Formula, Case, Theory, Remark, Result
"In-Ga-Zn oxide (amorphous, 2:3:1 metal atomic ratio)", "Ga atom (bonded to 5 O; 3.98 Å from the defect) at an O vacancy (charge +2; the missing O was bonded to 1 In, 1 Ga and 1 Zn; nearest metals Zn at 2.3 Å, In at 2.4 Å, Ga at 2.6 Å, In at 3.0 Å and In at 3.2 Å)", r2SCAN meta-GGA, such values missed their lab check; a learned potential made the glass; includes a lasting rearrangement of the glass, ⁷¹Ga quadrupolar coupling constant C_Q 9.3 MHz; ηQ 0.40
amorphous In-Ga oxide (In:Ga = 1:2), "Ga atom (bonded to 5 O at 1.86 to 2.10 Å), defect-free, quenched sample 8", HSE06 on r2SCAN geometries, such values missed their lab check; a learned potential made the glass, ⁷¹Ga quadrupolar coupling constant C_Q 24.2 MHz
"In-Ga-Zn oxide (amorphous, 1:4:1 metal atomic ratio)", "Ga atom (bonded to 4 O; 3.20 Å from the defect) at an O vacancy holding one H (charge +1; as H on metal; the missing O was bonded to 1 In and 2 Ga; nearest metals Ga at 2.1 Å, In at 2.5 Å, Ga at 2.6 Å, Ga at 3.2 Å and Ga at 3.4 Å)", LAK on r2SCAN geometries, such values missed their lab check; a learned potential made the glass, ⁷¹Ga quadrupolar coupling constant C_Q -10.4 MHz
amorphous gallium-zinc oxide (1:1 Ga:Zn), "Ga atom (bonded to 4 O; 2.81 Å from the defect) at interstitial H (charge -1; as H on metal; nearest metals Zn at 1.6 Å, Zn at 1.7 Å, Ga at 2.8 Å, Ga at 3.3 Å and Zn at 3.4 Å)", r2SCAN meta-GGA, such values missed their lab check; a learned potential made the glass; usually not the lowest form at this charge; includes a lasting rearrangement of the glass, ⁷¹Ga quadrupolar coupling constant C_Q -10.9 MHz; ηQ 0.37
amorphous In-Ga oxide (In:Ga = 1:1), "Ga atom (bonded to 4 O; to 5 O without the defect; 2.17 Å from the defect) at an O vacancy (charge +2; the missing O was bonded to 3 Ga; nearest metals Ga at 2.2 Å, Ga at 2.2 Å, Ga at 2.8 Å, Ga at 2.9 Å and Ga at 3.5 Å)", r2SCAN meta-GGA, such values missed their lab check; a learned potential made the glass, ⁷¹Ga quadrupolar coupling constant C_Q -10.6 MHz; ηQ 0.45
"In-Ga-Zn oxide (amorphous, 1:1:4 metal atomic ratio)", "Ga atom (neighbours O at 1.84, 1.85 and 1.87 Å; H at 1.64 Å; nearest metal Zn at 2.98 Å; 1.64 Å from the defect) at an O vacancy holding one H (charge +1; as H on metal; the missing O was bonded to 1 In, 1 Ga and 2 Zn; nearest metals Ga at 1.8 Å, Zn at 2.0 Å, In at 2.5 Å, Zn at 2.6 Å and Ga at 3.2 Å)", LAK on r2SCAN geometries, "such values missed their lab check; a learned potential made the glass; the sign means little, as η is near 1", ⁷¹Ga quadrupolar coupling constant C_Q -5.9 MHz; ηQ 0.93
amorphous gallium-zinc oxide (2:1 Ga:Zn), "Ga atom (bonded to 4 O at 1.81 to 1.89 Å), undefected host, quenched structure no. 7", HSE06 on r2SCAN geometries, such values missed their lab check; a learned potential made the glass, ⁷¹Ga quadrupolar coupling constant C_Q 23.7 MHz
"In-Ga-Zn oxide (amorphous, 5:1:6 metal atomic ratio)", "Ga atom (bonded to 3 O; to 4 O without the defect; 1.53 Å from the defect) at an O vacancy holding one H (charge -1; as H on metal; the missing O was bonded to 1 In, 1 Ga and 2 Zn; nearest metals Ga at 1.5 Å, Zn at 1.9 Å, In at 2.0 Å, Zn at 2.7 Å and Zn at 2.8 Å)", HSE06 on r2SCAN geometries, "such values missed their lab check; a learned potential made the glass; it may ionize in a larger cell; metals trap two of the electrons, and in HSE06 such forms are almost never as stable as charge +1", ⁷¹Ga quadrupolar coupling constant C_Q 15.7 MHz